DFT results

## diamond cubic silicon, complex formed by a substitutional gallium dopant and a substitutional zinc dopant, charge 0, spin 1/2, about Cs symmetry, nucleus: Ga with 3 Si at 2.36 to 2.38 Å, part of the defect, 4.12 Å from the atom with the most spin
HSE06 results
remark: probably depends on the cell's size
Voronoi spin population of the atom: 0.010 electrons
s contribution to the site's PAW-sphere spin magnetisation: -0.001 electrons
Np↑ − Np↓ in the atom's PAW sphere: 0.013 electrons
integrated d spin density inside the atomic PAW sphere: 0.003 electrons